{"compound": "Cu self-adatom on Cu(100) with 25 at.% Mg in the outermost layer", "method": "r²SCAN+rVV10", "remark": "not checked against measurements; the adatom is metastable, as it's lower once it enters or rearranges the surface; the added element's arrangement is assumed", "hopping diffusion barrier in the easiest direction [eV]": 0.601, "barrier for exchange with a surface atom [eV]": 0.396}